Simulation summary

compound & space group & functional & result & experiment \\
\hline
orthorhombic HfAu3 & Pmmn, No. 59 & DFT-r2SCAN & calculated density 17.84 g cm⁻³; signed distance to the hull of all other phases (positive above) -13 meV atom⁻¹; cohesion energy 4.66 eV per atom; density of states at the Fermi level 0.40 per eV per atom & - \\
tetragonal Na5Pt2H6Cl & I-4m2, No. 119 & DFT-PBEsol & calculated density 4.69 g cm⁻³; density of states at the Fermi level 0.08 per eV per atom & - \\
CsCl-type LiPd & - & DFT-r2SCAN & calculated density 7.20 g cm⁻³; signed distance to the hull of all other phases (positive above) 19 meV atom⁻¹; density of states at the Fermi level 0.26 per eV per atom & - \\
cubic K2IrH6 & Fm-3m, No. 225 & DFT-r2SCAN & calculated density 3.36 g cm⁻³; cohesion energy 2.76 eV per atom & - \\
tetragonal NaPF6 & P4_2/mcm, No. 132 & DFT-r2SCAN & calculated density 3.02 g cm⁻³; cohesion energy 4.15 eV per atom & NaPF6 (cubic, Fm-3m): density 2.505 g/cm³ \\
rhombohedral CsCN & R3m, No. 160 & r2SCAN+rVV10 & calculated density 3.62 g cm⁻³; signed distance to the hull of all other phases (positive above) 100 meV atom⁻¹; cohesion energy 4.85 eV per atom & CsCN (cubic, Pm-3m): density 3.34 g/cm³ (298 K) \\
monoclinic RbTi2NbBi4 & C2/m, No. 12 & DFT-r2SCAN & calculated density 8.18 g cm⁻³; signed distance to the hull of all other phases (positive above) 14 meV atom⁻¹; cohesion energy 3.51 eV per atom; density of states at the Fermi level 0.41 per eV per atom & - \\
Dion–Jacobson phase CsSr2Nb3O10 & - & DFT-r2SCAN & calculated density 5.17 g cm⁻³; signed distance to the hull of all other phases (positive above) -13 meV atom⁻¹; cohesion energy 6.32 eV per atom & - \\
CsZnSb2 & P21/c & DFT-r2SCAN & calculated density 4.78 g cm⁻³; cohesion energy 2.16 eV per atom & - \\
rhombohedral LiBiNb2S4 & R-3m, No. 166 & r2SCAN+rVV10 & calculated density 5.91 g cm⁻³; signed distance to the hull of all other phases (positive above) 10 meV atom⁻¹; cohesion energy 5.00 eV per atom; density of states at the Fermi level 0.09 per eV per atom & - \\
cubic In4SnSe4 & Pa-3, No. 205 & r2SCAN+rVV10 & calculated density 5.70 g cm⁻³; signed distance to the hull of all other phases (positive above) -17 meV atom⁻¹; cohesion energy 3.36 eV per atom & - \\
1T-TiTe2 & P-3m1 & DFT-r2SCAN & calculated density 5.82 g cm⁻³; signed distance to the hull of all other phases (positive above) -36 meV atom⁻¹; cohesion energy 3.90 eV per atom; density of states at the Fermi level 0.38 per eV per atom & density 6.28 g/cm³, cohesive energy 3.84 eV per atom (heats of formation) \\
hexagonal HfS & P6_3/mmc, No. 194 & DFT-r2SCAN & calculated density 10.06 g cm⁻³; cohesion energy 6.05 eV per atom; density of states at the Fermi level 0.239 per eV per atom & - \\
LiGeP & P63mc & DFT-r2SCAN & calculated density 3.25 g cm⁻³; cohesion energy 3.30 eV per atom & - \\
tetragonal Sr2NbO4 & P4/mmm, No. 123 & r2SCAN+rVV10 & calculated density 5.39 g cm⁻³; signed distance to the hull of all other phases (positive above) 36 meV atom⁻¹; cohesion energy 6.24 eV per atom; density of states at the Fermi level 0.16 per eV per atom & - \\
orthorhombic TiAsTe & Immm, No. 71 & rev-vdW-DF2 & calculated density 6.87 g cm⁻³; signed distance to the hull of all other phases (positive above) -36 meV atom⁻¹; density of states at the Fermi level 0.17 per eV per atom & - \\